formula, space group, case, functional, ε_zz (z normal to the (0001) plane) [%]
Pt9LiAg2, P-3m1, "(0001) biaxial strain, ε = +1.6%", DFT (r2SCAN), -1.508
Zr3S2Se2Te2, P-3m1, "(0001) biaxial strain, ε = -1%", r²SCAN+D3(BJ), 0.559
BaTiAs2O8, P-3, +3% biaxial strain in the (0001) plane, hybrid DFT (HSE06), -2.766
Zr4HfSiN2, P-6m2, "(0001) biaxial strain, ε = +2.4%", DFT (r2SCAN), -1.636
Fe3Sn2, R-3m, +3% biaxial strain in the (0001) plane, DFT (PBEsol), -1.845
HgZn3S3Te, R3m, "(0001) biaxial strain, ε = -1.6%", DFT (r2SCAN), 1.017
Y2C3N6, R-3c, +3.6% biaxial strain in the (0001) plane, hybrid DFT (HSE06), -1.866
La2Te2S, R-3m, "(0001) biaxial strain, ε = +3%", HSE06+D3, -2.304
Ga2AlBP3Sb, P3m1, "(0001) biaxial strain, ε = +1.5%", DFT (r2SCAN), -0.565
CdHg2S2Se, R3m, "(0001) biaxial strain, ε = -2.25%", DFT (r2SCAN), 2.094
InGa6As3Sb4, R3m, "(0001) biaxial strain, ε = -1%", DFT (r2SCAN), 0.473
Sn3S3Se2Te, P3m1, "(0001) biaxial strain, ε = +1.6%", r²SCAN+D3(BJ), -1.559
TiSnPtS6, R3, "(0001) biaxial strain, ε = -1%", HSE06+D3, 0.883
TiSTe, P3m1, "(0001) biaxial strain, ε = +3.6%", r²SCAN+D3(BJ), -2.199
Sb3Ga3N5As, P3m1, "(0001) biaxial strain, ε = +0.5%", r²SCAN+D3(BJ), -0.263
ordered InAs0.2Sb0.8, R3m, "(0001) biaxial strain, ε = +1.5%", DFT (r2SCAN), -0.870
Ni5Cu7, P3m1, -1.2% biaxial strain in the (0001) plane, DFT (PBEsol), 0.787
CdCu7O8, P3m1, "(0001) biaxial strain, ε = -1.5%", DFT (r2SCAN), 1.534
TiZr3SSe7, P3m1, "(0001) biaxial strain, ε = +2.4%", HSE06+D3, -0.911
MoS2, P-6m2, "(0001) biaxial strain, ε = -1.5%", HSE06+D3, 0.425
Ca2OsBiO6, R-3, "(0001) biaxial strain, ε = -1%", hybrid DFT (HSE06), 0.970
Hf5Ga3, P63/mcm, +1.6% biaxial strain in the (0001) plane, DFT (r2SCAN), -0.935
Ag2WBr6, R-3, +0.75% biaxial strain in the (0001) plane, r²SCAN+rVV10, -0.566
MgTi3Ru4, R-3m, +2% biaxial strain in the (0001) plane, DFT (r2SCAN), -1.925